Simulation summary

alpha-GeTe (space group R3m, no. 160), point defect Sn_Ge, substitution level 1/27
functional: HSE06 hybrid DFT
theoretical width of the largest electronic gap close to E_F: 0.830 eV
theoretical E_gap (HOMO-LUMO): 0.830 eV
experimental value: undoped GeTe (R3m): optical gap 0.8 eV (crystalline, approximate absorption edge, probably Burstein-shifted above the true gap)